Computed values

DFT (PBEsol) run on Sr3MgC8 in Cm, monoclinic (remark: doubtful: the cell and its end members may not have kept one structure) finished: MgC2–SrC2 mixing energy (C2/m endmembers as reference) = 40.28 meV per atom